* Sc4Ir3 in R-3m, Nb substituting for Sc (7-fold site), 1 in 16: r2SCAN density of states within about 0.4 eV of the Fermi energy 0.477 states/eV per atom
* orthorhombic Pd5Al3 in Pbam, #55, Cd replacing Pd (next to 6 Al and 7 Pd), 1 out of 20: PBEsol substitution energy 1.79 eV
* hexagonal Sc3RuCoAl4 in P-6, #174: PBEsol cell volume per atom 16.5 Å³/atom
* tetragonal Ir8Pd in I4/mmm, #139: BEEF-vdW density of states within about 0.2 eV of the Fermi energy 1.091 states/eV per atom
* tetragonal Ca2Ir4ZnGa3 in P-4m2, #115: r2SCAN density of states within about 0.4 eV of the Fermi energy 0.360 states/eV per atom
* ilmenite-type lithium niobate, Se replacing Li, 1 out of 8: vdW-DF-cx net μ_spin per cell 1 Bohr magnetons, largest atomic spin magnetic moment 0.456 Bohr magnetons
* monoclinic Mg2ScCu9 in C2/m, #12, neutral vacancy on the Mg sublattice, 36-atom supercell: r2SCAN avg. 1NN radial relaxation around the defect (+ outward, − inward) -0.013 Å, max. displacement of host atoms 0.160 Å
* monoclinic ordered WS1.75Te0.25 in Pm, #6, I replacing S (site 6 of 7), 1 out of 28: rVV10 calculated largest gap near EF 0.611 eV, calculated E_gap (HOMO-LUMO) 0.000 eV